First-principles data

## Sc3Pt3CuGe2 (P-62m), (10-10)-oriented surface, 22.7 Å film
PET-MAD-S 1.6 (machine-learned potential) results
surface energy σ: 1.88 J/m²

## SiSn (I213), (001)-oriented surface, 3.6 Å film, hydrogen-capped
r2SCAN meta-GGA results
z_max − z_min of the non-H nuclei in the slab: 1.681 Å
d_min (non-H atoms only): 2.337 Å

## In3GaN2As2 (Amm2), neutral N(As) defect, 32-atom cell, from the pure elements
r2SCAN+SOC results
remark: doubtful: it includes the strain energy of another functional's geometry
formation energy E_f: 0.40 eV

## Pd2Ag5 (C2/m)
PET-OMat-S (machine-learned potential) results
B0: 107 GPa

## Ge5Si3C2 (Imm2), (010)-oriented surface, 3.6 Å film
DFT (PBEsol) results
surface energy σ: 0.79 J/m²

## Co3Ni (P63/mmc)
PBEsol+DMFT results
maximum dynamically screened moment of a d shell in the paramagnetic state: 0.859 μ_B
largest instantaneous d-shell magnetic moment: 1.627 μ_B
quasiparticle mass renormalisation: 2.365

## BaAu5 (P6/mmm), (10-10)-oriented surface, 16.0 Å film
r2SCAN meta-GGA results
work function: 4.47 eV

## FeSbSe (P21/c), (010)-oriented surface, 6.0 Å film
HISS results
calculated min. direct gap: 1.454 eV

## Pu2Pd2In (P4/mbm), (100) surface, 7.4 Å film
PBEsol+SOC results
remark: not the ground state
surface energy σ: 1.46 J/m²

## CoS2O6F2 (P-3)
r2SCAN+rVV10 results
maximum spin magnetic moment on a single atom: 2.687 μ_B

## In3Se (R-3m), (10-10)-oriented surface, 6.8 Å film
EV93 results
work function: 3.41 eV

## NiS2 (Pnnm), (100)-oriented surface, 13.6 Å film
SOGGA results
work function: 5.07 eV

## Sr2Pd4As3 (I-4m2)
DFT (PBEsol) results
B0: 97 GPa

## Ta2AuAl (P4mm), (110)-oriented surface, 10.1 Å film
HSE06 hybrid DFT results
work function: 4.48 eV

## Ca3Mg3In2Ga, (10-10) thin film, about 14 Å thick (on the ordered crystal's own axes), with Li for the outermost Ca
HSE06 hybrid DFT results
calculated band gap: 0.00 eV

## GaAl5P5As (P3m1), Zn(Al) defect (site 4 of 5), 1 in 20
BEEF-vdW results
remark: doubtful
net spin magnetisation per cell: 0.443 μ_B
maximum spin magnetic moment on a single atom: 0.032 μ_B